Calculated properties

[LAK on r2SCAN geometries] non-crystalline In–Ga–Zn oxide with [In]:[Ga]:[Zn] = 3:1:1, In atom (neighbours O at 2.07, 2.14, 2.14, 2.21 and 2.27 Å; nearest metal Ga at 2.98 Å; 2.26 Å from the defect) at an O vacancy (charge +1; the missing O was bonded to 3 In and 1 Zn; nearest metals In at 2.1 Å, In at 2.3 Å, Zn at 2.6 Å, In at 2.7 Å and Zn at 2.9 Å) (remark: a learned potential made the glass; it may ionize in a larger cell; this form is never the stable one in HSE06): net s spin on the atom (in its PAW sphere) = 0.035 electrons, net p spin on the atom (in its PAW sphere) = 0.018 electrons, net d spin on the atom (in its PAW sphere) = 0.003 electrons
[DFT-r2SCAN] tetragonal (P42/nmc) ZrO2 with La on 3.12% of the cation sites and Nb on 3.12% of the cation sites, stress-free, one quasi-random Zr30LaNbO64 cell (remark: the same calculation in r2SCAN+rVV10 missed its lab check): mean static permittivity (at fixed strain) = 57.7, lowest principal static permittivity (at fixed strain) = 18.9, middle principal static permittivity (at fixed strain) = 72.7, highest principal static permittivity (at fixed strain) = 81.6
[DD-PBE0 on HSE06 geometries] wurtzite aluminum nitride, vacancy-hydrogen pair (V_Al–H_i), charge 0, spin 1, about Cs symmetry, nucleus: N with 3 Al at 1.87 to 1.89 Å, with the most spin, mean of 2 alike: isotropic ¹⁴N hyperfine coupling a = 13.7 MHz, axial ¹⁴N hyperfine coupling b (A∥ = a + 2b) = 17.4 MHz, quadrupole coupling eQVzz/h of ¹⁴N = 5.18 MHz, net spin on the atom (in its Voronoi cell) = 0.759 electrons
[PBEsol + Landauer transport] Ir/TaN/Ir trilayer of fcc Ir(111) and Ta-terminated rock-salt TaN(111), 3 atomic planes thick, listed from the bottom up, matched at 4:3:4 surface cells, strained by up to 0.7%, each crystal's close-packed rows turned from the last one's by 30° then 30°, the two leads aligned (remark: the same calculation in r2SCAN missed its lab check on sharp joins of pure metals; an idealized interface): specific resistance = 0.897 fΩ m², mean electron reflection probability = 63.1 %, Landauer conductance per area = 0.7027 ×10¹⁵ S/m²
[r2SCAN+rVV10] bare Ru(0001), Si atom (in C8H20N2Si; bonded to 2 N, and to 2 Ru of the surface) of reacted SiH2(NHtBu)2 (split into C8H21N2Si (on Ru) and H (on Ru)), coverage 0.63 per nm² (remark: other products may be lower): shortest bond length Si-N = 1.73 Å, longest bond length Si-N = 1.82 Å, shortest bond length Si-Ru (to the surface) = 2.35 Å, longest bond length Si-Ru (to the surface) = 2.39 Å, height above the adsorbate-free surface's top heavy atom = 1.9 Å
[transition-state theory on r2SCAN+rVV10] Cu2O(100) with 5.6 bridging OH per nm² (a model of copper's native oxide), reaction Ru(acac)2(CO)2 → Ru(acac)2(CO)* + CO (Ru(acac)2(CO)2 = bis(acetylacetonato)dicarbonylruthenium), 1.43 nm² cell, gas at 10 Pa (remark: this method missed its lab check on sticking probabilities; with estimated vibrations): log10 of the net rate per site in s⁻¹, ignoring competing reactions (150 °C) = -9.4, log10 of the net rate per site in s⁻¹, ignoring competing reactions (250 °C) = -8.3, log10 of the net rate per site in s⁻¹, ignoring competing reactions (350 °C) = -7.5, log10 of the net rate per site in s⁻¹, ignoring competing reactions (450 °C) = -7.0
[PBEsol on HSE06 geometries] monoclinic ZrO2 (P21/c), F on O's site, charge 0, spin 1/2, on the O site with 3 Zr at a mean 2.09 Å, about C1 symmetry, nucleus: Zr with 7 O at 2.03 to 2.29 Å, 3.95 Å from the atom with the most spin (remark: hardly checked against measurements for such a metal; the orbital term is left out, and may be large; the isotropic part lacks core polarization): axial ⁹¹Zr hyperfine coupling b (A∥ = a + 2b) = 1.25 MHz
[HSE06 on r2SCAN geometries] amorphous InGaZnO4 (cooled at 270 K/ps), In atom (neighbours O at 2.07, 2.08, 2.15 and 2.17 Å; nearest metal Zn at 2.91 Å; 4.4 Å from the defect) at an O vacancy (charge +1; the missing O was bonded to 2 In and 1 Ga; nearest metals In at 2.0 Å, In at 2.1 Å, Ga at 2.3 Å, Ga at 3.5 Å and In at 3.8 Å) (remark: a learned potential made the glass; this form is never the stable one in HSE06): net s spin on the atom (in its PAW sphere) = 0.006 electrons, net p spin on the atom (in its PAW sphere) = 0.002 electrons, net d spin on the atom (in its PAW sphere) = 0.000 electrons